DFT results

At the r²SCAN level, Eu5Rh2 in C2/c, monoclinic shows a ΔH_f of -0.37 eV per atom.
At the r2SCAN+U level, Co2P3O10 in C2/c, monoclinic shows a ΔH_f of -2.07 eV per atom.
At the r²SCAN level, Ca6Sn2NF in Fm-3m, cubic shows a ΔH_f of -1.44 eV per atom.
According to r2SCAN+rVV10, monoclinic TlGaS2 has a ΔH_f of -0.77 eV per atom.
At the r²SCAN level, Y2Cu3Ga4Al in P-4m2 shows a ΔH_f of -0.53 eV per atom.
According to r²SCAN, Y2Mo4Cu3C3 in C2/c, monoclinic has a ΔH_f of -0.20 eV per atom.
According to r²SCAN, AcPt3Zn2 in P6/mmm, hexagonal has a ΔH_f of -0.94 eV per atom.
At the r²SCAN level, U6Fe16Si7 in Fm-3m, cubic shows a ΔH_f of -0.21 eV per atom.
At the r2SCAN+rVV10 level, Y2CuInSe4 in Cmcm, orthorhombic shows a ΔH_f of -1.48 eV per atom.
According to r²SCAN, Zr6Fe2Ga in Immm, orthorhombic has a ΔH_f of -0.10 eV per atom.
According to r²SCAN, Ba6Au5Ge in Cmmm, orthorhombic has a ΔH_f of -0.73 eV per atom.
According to r²SCAN, K2PdCl2F4 in I4/mmm, tetragonal has a ΔH_f of -1.99 eV per atom.